{"compound": "NbMo3Se6Te2", "space_group": "P1", "system": "Bi substituting for Te (next to 1 Mo and 2 Nb), substituted fraction x = 1/4", "method": "rev-vdW-DF2", "remark": "doubtful: the average over energy may be far from the value at the Fermi level itself, and can even change the other way", "average DOS within approximately ±0.4 eV of the Fermi level [states/eV per atom]": 0.247}